Within GGA-PBEsol, the neutral S vacancy in tetragonal AgS4Zr2 (space group I41/amd) (vs. pure elements, 28 atoms/cell) is found to have a ΔEf of 3.22 eV.

tetragonal CoFe2Pd3 (110) (space group P4/mmm) (t_film = 7.5 Å) was studied in HSE12s, where its net magnetic moment μ equals 1.71 Bohr magnetons per atom.

Within r²SCAN, monoclinic Cr2Hf3Mn7 (space group C2/m) (remark: doubtful) is found to have an electronic density of states near the Fermi level (within about 0.4 eV) of 0.803 states/eV per atom and a spin polarisation near the Fermi level of -15.56 %.

Within HSE, monoclinic As2Mn2O7 (110) (space group C2/m) (t_film = 10.4 Å) (remark: not the ground state) is found to have a surface energy σ of 0.40 J/m^2.